compound  symmetry  system  functional  remark  result
Al3Nb  I4/mmm, No. 139  Co in solid solution, rich limits set by the pure elements or spontaneous vacancies, ignoring other compounds  PBEsol on r2SCAN geometries  the same calculation in r2SCAN missed its lab check  equilibrium activation energy of diffusion by Al vacancies, from its most stable site (Nb-rich) 3.16 eV; equilibrium activation energy of diffusion by Al vacancies, from its most stable site (Al-rich) 5.02 eV
Al2Pt  Fm-3m, No. 225  Cd in solid solution, rich limits set by the pure elements or spontaneous vacancies, ignoring other compounds  optB86b-vdW on r2SCAN geometries  the same calculation in r2SCAN missed its lab check  equilibrium activation energy of diffusion by Al vacancies, from its most stable site (Pt-rich) 1.77 eV; equilibrium activation energy of diffusion by Al vacancies, from its most stable site (Al-rich) 3.89 eV